When SiH2I adsorbed on Co/Si-terminated CoSi(100) precovered with 1.9 (Cp) per nm² (1.56 nm² cell) is calculated with rev-vdW-DF2, the minimum bond length from adsorbed-species silicon to surface cobalt is 2.22 Å, the shortest Si(adsorbate)–Si(surface) bond length is 2.72 Å, the minimum bond length from adsorbed-species hydrogen to surface cobalt is 1.58 Å, the minimum bond length from adsorbed-species iodine to surface cobalt is 2.72 Å, the longest silicon-hydrogen bond length in the adsorbate is 1.79 Å and the length of the Si–I bond in the adsorbed state is 2.67 Å.